Computed values

Crystal & Space group & System & Method & Remark & Result \\
\hline
WMo$_3$Se$_8$ & P-6m2 & V$_{Mo}$, 2h (1/3, 2/3, z) site with z = 0.25 & r2SCAN+rVV10 with HSE06 band edges & - & (0/-) thermodynamic transition level above the valence band edge 0.37 eV; (0/-) thermodynamic transition level below the conduction band edge 1.01 eV \\
Rb2NaAl6F21 & C2 & Rb on Na's site & DD-RSH-CAM & By its imaginary polar vibration the perfect crystal would distort at 0 K, and these numbers are for the undistorted form & (2+/+) thermodynamic transition level above the valence band edge 3.24 eV; (2+/+) thermodynamic transition level below the conduction band edge 11.34 eV; (+/0) thermodynamic transition level above the valence band edge 3.64 eV; (+/0) thermodynamic transition level below the conduction band edge 10.94 eV \\
beta-bismuth trioxide & - & Cl$_{O}$, atomic position 8e: 0.18, 0.21, 0.55 & HSE06 hybrid DFT & - & (+/0) thermodynamic transition level above the valence band edge 2.68 eV; (+/0) thermodynamic transition level below the conduction band edge 0.00 eV \\
chalcopyrite magnesium germanium diphosphide & - & P$_{Ge}$ & HSE06 hybrid DFT & - & (+/0) thermodynamic transition level above the valence band edge 1.86 eV; (+/0) thermodynamic transition level below the conduction band edge 0.25 eV; (0/-) thermodynamic transition level above the valence band edge 1.92 eV; (0/-) thermodynamic transition level below the conduction band edge 0.19 eV \\
AgCdInS3 & Cm & Sr on Ag's site & r2SCAN+rVV10 with HSE06 band edges & - & (+/0) thermodynamic transition level above the valence band edge 1.23 eV; (+/0) thermodynamic transition level below the conduction band edge 0.02 eV \\
CaP$_4$O$_{11}$ & Cmce & Ca$_{i}$ & HSE06 hybrid DFT & further charges may be stable & (2+/0) thermodynamic transition level above the valence band edge 4.12 eV; (2+/0) thermodynamic transition level below the conduction band edge 3.28 eV \\
GaAlO$_3$ & R32 & Si$_{Ga}$ & r2SCAN with HSE06 band edges & - & (+/0) thermodynamic transition level above the valence band edge 5.99 eV; (+/0) thermodynamic transition level below the conduction band edge 0.03 eV \\
Ba$_2$Sn$_3$O$_8$ & C2/m & Sn$_{Ba}$ & DD-RSH-CAM & further charges may be stable & (2+/+) thermodynamic transition level above the valence band edge 2.73 eV; (2+/+) thermodynamic transition level below the conduction band edge 2.79 eV; (+/0) thermodynamic transition level above the valence band edge 2.75 eV; (+/0) thermodynamic transition level below the conduction band edge 2.77 eV \\
Sr$_3$Te$_2$S & I4/mmm & N$_{S}$ & r2SCAN+rVV10 with HSE06 band edges & - & (3+/2+) thermodynamic transition level above the valence band edge 0.04 eV; (3+/2+) thermodynamic transition level below the conduction band edge 2.47 eV; (0/-) thermodynamic transition level above the valence band edge 0.99 eV; (0/-) thermodynamic transition level below the conduction band edge 1.51 eV \\
2H-molybdenum(IV) sulfide & P6$_3$/mmc & nearest-neighbor V$_{Mo}$–Se$_{S}$ pair & r2SCAN meta-GGA & Se_S–v_Mo(-3) may not be converged & (2-/3-) thermodynamic transition level above the valence band edge 1.01 eV \\
BeGeN$_2$ & I-42d & V$_{N}$ & DD-RSH-CAM & further charges may be stable & (3+/+) thermodynamic transition level above the valence band edge 0.49 eV; (3+/+) thermodynamic transition level below the conduction band edge 4.65 eV; (+/0) thermodynamic transition level above the valence band edge 3.69 eV; (+/0) thermodynamic transition level below the conduction band edge 1.44 eV; (0/-) thermodynamic transition level above the valence band edge 4.35 eV; (0/-) thermodynamic transition level below the conduction band edge 0.79 eV \\
Ag$_2$ZnSiS$_4$ & Pc & V$_{S}$, site 2a: 0.82 0.34 0.72 & r2SCAN with HSE06 band edges & further charges may be stable & (2+/0) thermodynamic transition level above the valence band edge 0.91 eV; (2+/0) thermodynamic transition level below the conduction band edge 2.04 eV \\